Simulation summary

| crystal | symmetry | method | remark | K<sub>0</sub> [GPa] | observed |
|---|---|---|---|---|---|
| TiSi3C4 | R3m | PET-MAD-S 1.6 (machine-learned potential) | - | 197 | - |
| Cu<sub>2</sub>ZnSnSe<sub>2</sub>S<sub>2</sub> | Pmn2<sub>1</sub>, no. 31 | PBEsol | - | 72 | - |
| zinc blende GaP | - | AFQMC | - | 96 | bulk modulus 88.7 GPa (zincblende) |
| Ta<sub>4</sub>FeCo | I422, no. 97 | SevenNet-0 (machine-learned potential) | - | 228 | - |
| HfNb<sub>2</sub>C<sub>2</sub>N | P3m1, no. 156 | PET-OMat-S (machine-learned potential) | - | 258 | - |
| Sc<sub>2</sub>MnAuC | P4/mmm, no. 123 | MACE-MPA-0 (machine-learned potential) | not the ground state | 89 | - |
| Cu3Rh4Ge2 | P-3m1 | MACE-MPA-0 (machine-learned potential) | - | 185 | - |
| SrMgAu<sub>2</sub>Ge<sub>2</sub> | P-3m1, no. 164 | PBEsol | - | 72 | - |
| TaW<sub>7</sub> | P4/mmm, no. 123 | EAM (force field) | - | 294 | - |
| NiAgCu3Al2 | Cm | PBEsol | - | 148 | - |
| KB<sub>2</sub>TaO<sub>6</sub> | R-3, no. 148 | PBEsol | - | 53 | - |
| Li2Al2SeS3 | C2 | MACE-MPA-0 (machine-learned potential) | - | 43 | - |
| AgAl<sub>2</sub>B<sub>6</sub> | P6/mmm, no. 191 | HSE06 | - | 191 | - |
| Ag<sub>8</sub>TeSe<sub>3</sub> | P1, no. 1 | PBEsol | - | 68 | - |
| ZrWSn<sub>2</sub>Se<sub>4</sub>S<sub>4</sub> | P-1, no. 2 | PET-MAD-S 1.6 (machine-learned potential) | - | 36 | - |
| TiRhAl<sub>5</sub> | P4/mmm, no. 123 | PBEsol | - | 122 | - |
| ZnNi₂IrB | P4/mmm, tetragonal | HSE06 | - | 207 | - |
| FeGaSn | F-43m | HSEsol | not the ground state; doubtful | 124 | - |
| CuAgCdSnSSe<sub>3</sub> | P1, no. 1 | PET-OMAD-S (machine-learned potential) | - | 57 | - |
| Rb<sub>2</sub>Na<sub>2</sub>STe | P4mm, no. 99 | PBEsol | - | 20 | - |
| Au<sub>2</sub>ZnGeTe<sub>2</sub>Se<sub>2</sub> | P1, no. 1 | PBEsol | - | 25 | - |
| SrLaAgSeTe<sub>2</sub> | Cmcm, no. 63 | PBEsol | - | 44 | - |
| Ti<sub>3</sub>ZnAl<sub>2</sub> | P4/mmm, no. 123 | PBEsol | - | 121 | - |
| ScPtF6 | P-1 | PET-OMat-S (machine-learned potential) | - | 17 | - |